Simulation summary

crystal	symmetry	system	theory	remark	result
low-cristobalite SiO2(101) (single-silanol coverage: 4.9 nm⁻²)	-	band of the bend of OH bonded to Hf (mixed with the bend of OH bonded to Hf and Si; one mode per cell) at the reacting site after the step Hf-O-H* + SiCl4 → Hf-O-SiCl3* + HCl (earlier: HfCl4 binds at O-H and loses Cl as HCl, then H2O replaces the grafted group's Cl with OH, releasing HCl (three times)), in-plane cell area of 1.6 nm²	rev-vdW-DF2	such values missed their lab check in r2SCAN+rVV10; the product may have lower forms; less sure, as it couples to atoms that were held	harmonic frequency 501 1/cm
3C-silicon carbide	F-43m, no. 216	substitutional W impurity at the Si site (W_{Si}), 3C polytype, charge 0, spin 1, about Td symmetry, nucleus: Si with 4 C at 1.87 to 1.89 Å, 3.12 Å from the atom with the most spin, mean of 12 alike	DD-PBE0 on HSE06 geometries	the isotropic part lacks core polarization	isotropic HFCC of ²⁹Si -30.1 MHz; A_dip(²⁹Si) (A∥ = A_iso + 2A_dip) -1.54 MHz
Si4O5N2 (amorphous)	-	reaction Si-N + HBr → Si-Br + H-N of one molecule with one Si-N bond, one site chosen for a low-lying product: 1.75 Å bond, attacked Si with 2 O and 2 N neighbors, leaving N with 3 Si neighbors, angles to the bond 88° and 137°	rev-vdW-DF2 on r2SCAN+rVV10 geometries	not checked against measurements; a learned potential made the glass	pre-reactive complex energy relative to the separated reactants (free molecule and empty glass) -0.20 eV
PH3 on GaN(10-10) with full NH2 coverage of the top Ga atoms and full H coverage of the top N atoms (one per atom)	-	non-dissociative adsorption, θ = 1.01 nm⁻²	r2SCAN+rVV10	-	sum of the net atomic Bader charges over the adsorbate -0.01 e; adsorption-induced vacuum level shift 0.12 eV